{"compound": "YWN3(100)", "space_group": "Ama2", "system": "7.5 Å slab", "method": "HSEsol", "EA [eV]": 2.11}
{"compound": "Pd2AgTe4", "space_group": "Fd-3m", "system": "Na_{Ag} defect, 1 of 8 replaced", "method": "SG4", "remark": "doubtful", "substitutional energy [eV]": -0.48}
{"compound": "MnAsS4", "system": "neutral S_{As} defect in a sheet, 36 atoms per supercell, pure elements as reference", "method": "HSE06 hybrid DFT", "remark": "doubtful: it includes the strain energy of another functional's geometry", "E_f [eV]": 1.84}
{"compound": "arsenopyrite-type RhP2(100)", "system": "15.8 Å slab", "method": "r2SCAN meta-GGA", "remark": "doubtful: the gap is so narrow that the bands may be crossed or inverted", "computed direct gap Eg,dir [eV]": 0.340}
{"compound": "InAl5(110)", "space_group": "P4/mmm", "system": "8.3 Å slab", "method": "r2SCAN+rVV10", "WF [eV]": 4.32}
{"compound": "Nb2W2S5Te3", "space_group": "Cm", "method": "BEEF-vdW", "density of states within about 0.4 eV of the Fermi energy [states/eV per atom]": 0.486}
{"compound": "Ti5AlPb2(101)", "space_group": "I4/mcm", "system": "11.6 Å slab", "method": "HSE06 hybrid DFT", "remark": "doubtful: it includes the strain energy of another functional's geometry", "surface formation energy [J/m^2]": 1.63}
{"compound": "BaYLiSe3", "space_group": "P2_1/m", "method": "HSE06 hybrid DFT", "cell volume per atom [Å^3/atom]": 27.7}
{"compound": "elpasolite K2LiAlH6", "system": "neutral V_{H} defect, 40-atom supercell", "method": "DFT-LDA", "net spin magnetisation per cell [Bohr magnetons]": 1, "maximum spin magnetic moment on a single atom [Bohr magnetons]": 0.075}
{"compound": "ZnSnSbBi(11-20)", "space_group": "R3m", "system": "6.8 Å slab", "method": "DFT-LDA", "remark": "doubtful: it includes the strain energy of another functional's geometry", "surface formation energy [J/m^2]": 0.52}
{"compound": "ordered WAl0.5In0.5O4", "space_group": "Cm", "method": "DFT (PBEsol)", "formation energy from the elements [eV atom⁻¹]": -2.22}
{"compound": "Co6Pd", "space_group": "I4/mmm", "method": "r2SCAN+rVV10", "density of states within about 0.2 eV of the Fermi energy [states/eV per atom]": 0.752, "spin polarization near the Fermi level [%]": -61.31, "maximum spin magnetic moment on a single atom [Bohr magnetons]": 2.053}